Ca4O9V2 (P-3c1, no. 165), n-type conduction by r2SCAN with spin–orbit coupling (remark: The electrons are so heavy that they may hop rather than move in bands, which the calculation assumes) -> (PF/τ)_max (300 K) 8.2 ×10¹⁰ W/(m K² s), (PF/τ)_max (600 K) 7.4 ×10¹⁰ W/(m K² s), (PF/τ)_max (900 K) 7.0 ×10¹⁰ W/(m K² s)
C2GaTi3 (P63/mmc, no. 194), mobile holes (h⁺) by r2SCAN with spin–orbit coupling (remark: The undoped crystal's own electrons and holes change the coefficient by 10 μV/K or more up to 10²¹ per cm³ at 300 K, up to 10²¹ at 600 K and up to 10²¹ at 900 K, and the second set's often at heavier doping and lower temperature too. Those values hang on the overlap, and on giving electrons and holes the same relaxation time. r2SCAN can close a real gap. HSE06 gives these bands no gap) -> (PF/τ)_max (300 K) 4.0 ×10¹⁰ W/(m K² s), (PF/τ)_max (600 K) 12 ×10¹⁰ W/(m K² s), (PF/τ)_max (900 K) 18 ×10¹⁰ W/(m K² s)
H10Mg3Rb4 (Cmce, no. 64), mobile holes (h⁺) by r2SCAN with spin–orbit coupling -> (PF/τ)_max (900 K) 19 ×10¹⁰ W/(m K² s)
B2NbNi (Pnma, no. 62), n-type conduction by r2SCAN with spin–orbit coupling (remark: The undoped crystal's own electrons and holes change the coefficient by 10 μV/K or more up to 10²¹ per cm³ at 300 K, up to 10²¹ at 600 K and up to 10²¹ at 900 K, and the second set's often at heavier doping and lower temperature too. Those values hang on the overlap, and on giving electrons and holes the same relaxation time. r2SCAN can close a real gap) -> (PF/τ)_max (900 K) 1.5 ×10¹⁰ W/(m K² s)
BaSrCaWO6 (P-1), holes by r2SCAN with spin–orbit coupling (remark: The holes are so heavy that they may hop rather than move in bands, which the calculation assumes) -> (PF/τ)_max (600 K) 19 ×10¹⁰ W/(m K² s), (PF/τ)_max (900 K) 21 ×10¹⁰ W/(m K² s)
As2Bi4S3 (P-3m1, no. 164), mobile holes (h⁺) by HSE06 with spin–orbit coupling -> (PF/τ)_max (600 K) 29 ×10¹⁰ W/(m K² s), (PF/τ)_max (900 K) 52 ×10¹⁰ W/(m K² s)
Sb2Se3 (antimony triselenide) (P21/m, no. 11), mobile holes (h⁺) by HSE06 with spin–orbit coupling -> peak τ-scaled power factor σS²/τ at 900 K under the constraint abs(S) ≥ 100 μV K⁻¹ 19 ×10¹⁰ W/(m K² s)
Ca2OSc2Si2 (I4/mmm, no. 139), mobile holes (h⁺) by HSE06 with spin–orbit coupling -> (PF/τ)_max (300 K) 4.9 ×10¹⁰ W/(m K² s), (PF/τ)_max (600 K) 11 ×10¹⁰ W/(m K² s), (PF/τ)_max (900 K) 18 ×10¹⁰ W/(m K² s)
La2YScO6 (P21/c), electrons by r2SCAN with spin–orbit coupling -> (PF/τ)_max (900 K) 17 ×10¹⁰ W/(m K² s)
CaF4La2S2 (I4/mmm, no. 139), mobile holes (h⁺) by HSE06 with spin–orbit coupling -> (PF/τ)_max (300 K) 7.8 ×10¹⁰ W/(m K² s)
magnesium metasilicate orthopyroxene, mobile holes (h⁺) by r2SCAN with spin–orbit coupling (remark: The holes are so heavy that they may hop rather than move in bands, which the calculation assumes) -> (PF/τ)_max (300 K) 7.5 ×10¹⁰ W/(m K² s), (PF/τ)_max (600 K) 8.6 ×10¹⁰ W/(m K² s), (PF/τ)_max (900 K) 8.1 ×10¹⁰ W/(m K² s)
CsMnO4 (cesium permanganate) (Pnma, no. 62), mobile holes (h⁺) by HSE06 with spin–orbit coupling (remark: The holes are so heavy that they may hop rather than move in bands, which the calculation assumes) -> (PF/τ)_max (600 K) 10 ×10¹⁰ W/(m K² s), (PF/τ)_max (900 K) 9.8 ×10¹⁰ W/(m K² s)
CaSn4Te5 (Immm, no. 71), n-type conduction by HSE06 with spin–orbit coupling -> peak τ-scaled power factor σS²/τ at 600 K under the constraint abs(S) ≥ 100 μV K⁻¹ 39 ×10¹⁰ W/(m K² s)
Cd4HgTe5 (R3m, no. 160), n-type conduction by r2SCAN with spin–orbit coupling (remark: The undoped crystal's own electrons and holes change the coefficient by 10 μV/K or more up to 10¹⁸ per cm³ at 900 K, and the second set's often at heavier doping and lower temperature too. Those values hang on the gap, and on giving electrons and holes the same relaxation time. r2SCAN usually makes a gap too narrow. HSE06 gives these bands a gap of 0.75 eV) -> (PF/τ)_max (300 K) 0.86 ×10¹⁰ W/(m K² s), (PF/τ)_max (600 K) 2.4 ×10¹⁰ W/(m K² s), (PF/τ)_max (900 K) 4.4 ×10¹⁰ W/(m K² s)
BiLuO4 (C2/c, no. 15), mobile holes (h⁺) by HSE06 with spin–orbit coupling -> (PF/τ)_max (300 K) 9.2 ×10¹⁰ W/(m K² s), (PF/τ)_max (600 K) 24 ×10¹⁰ W/(m K² s), (PF/τ)_max (900 K) 34 ×10¹⁰ W/(m K² s)
Bi8Te9 (R-3m), holes by r2SCAN with spin–orbit coupling (remark: The undoped crystal's own electrons and holes change the coefficient by 10 μV/K or more up to 10²⁰ per cm³ at 300 K, up to 10²⁰ at 600 K and up to 10²⁰ at 900 K, and the second set's often at heavier doping and lower temperature too. Those values, of which some even have their sign reversed, hang on the overlap, and on giving electrons and holes the same relaxation time. r2SCAN can close a real gap. HSE06 gives these bands no gap) -> (PF/τ)_max (300 K) 1.3 ×10¹⁰ W/(m K² s), (PF/τ)_max (600 K) 2.5 ×10¹⁰ W/(m K² s)
AuGeInS3 (Cmcm, no. 63), n-type conduction by r2SCAN with spin–orbit coupling (remark: The undoped crystal's own electrons and holes change the coefficient by 10 μV/K or more up to 10¹⁸ per cm³ at 900 K, and the second set's often at heavier doping and lower temperature too. Those values hang on the gap, and on giving electrons and holes the same relaxation time. r2SCAN usually makes a gap too narrow. HSE06 gives these bands a gap of 1.23 eV) -> (PF/τ)_max (300 K) 17 ×10¹⁰ W/(m K² s), (PF/τ)_max (600 K) 46 ×10¹⁰ W/(m K² s), (PF/τ)_max (900 K) 74 ×10¹⁰ W/(m K² s)
S4SiSn2 (P21/c, no. 14), mobile holes (h⁺) by HSE06 with spin–orbit coupling -> (PF/τ)_max (900 K) 29 ×10¹⁰ W/(m K² s)
B21H18K (C2, no. 5), mobile holes (h⁺) by r2SCAN with spin–orbit coupling (remark: The holes are so heavy that they may hop rather than move in bands, which the calculation assumes) -> (PF/τ)_max (300 K) 3.0 ×10¹⁰ W/(m K² s), (PF/τ)_max (600 K) 3.4 ×10¹⁰ W/(m K² s), (PF/τ)_max (900 K) 3.5 ×10¹⁰ W/(m K² s)
TeSe (P1), holes by HSE06 with spin–orbit coupling -> peak τ-scaled power factor σS²/τ at 300 K under the constraint abs(S) ≥ 100 μV K⁻¹ 24 ×10¹⁰ W/(m K² s)
Ba2BiMgSb (Cmc21, no. 36), n-type conduction by r2SCAN with spin–orbit coupling (remark: The undoped crystal's own electrons and holes change the coefficient by 10 μV/K or more up to 10¹⁸ per cm³ at 900 K, and the second set's often at heavier doping and lower temperature too. Those values hang on the gap, and on giving electrons and holes the same relaxation time. r2SCAN usually makes a gap too narrow. HSE06 gives these bands a gap of 0.82 eV) -> peak τ-scaled power factor σS²/τ at 600 K under the constraint abs(S) ≥ 100 μV K⁻¹ 10 ×10¹⁰ W/(m K² s), peak τ-scaled power factor σS²/τ at 900 K under the constraint abs(S) ≥ 100 μV K⁻¹ 20 ×10¹⁰ W/(m K² s)
C4H10CaN2O10 (C2/c, no. 15), n-type conduction by r2SCAN with spin–orbit coupling (remark: The electrons are so heavy that they may hop rather than move in bands, which the calculation assumes) -> (PF/τ)_max (600 K) 5.8 ×10¹⁰ W/(m K² s), (PF/τ)_max (900 K) 5.2 ×10¹⁰ W/(m K² s)
Sr2ZnO3 (Pnma), holes by r2SCAN with spin–orbit coupling -> (PF/τ)_max (300 K) 10 ×10¹⁰ W/(m K² s), (PF/τ)_max (600 K) 19 ×10¹⁰ W/(m K² s)
HfP2O7 (hafnium pyrophosphate) (Pa-3, no. 205), mobile holes (h⁺) by HSE06 with spin–orbit coupling (remark: The holes are so heavy that they may hop rather than move in bands, which the calculation assumes) -> (PF/τ)_max (300 K) 9.7 ×10¹⁰ W/(m K² s), (PF/τ)_max (600 K) 9.2 ×10¹⁰ W/(m K² s), (PF/τ)_max (900 K) 9.7 ×10¹⁰ W/(m K² s)